r²SCAN run on (310) cubic TiAu12 surface (Im-3, No. 204) finished: surface energy γ = 0.99 J m-2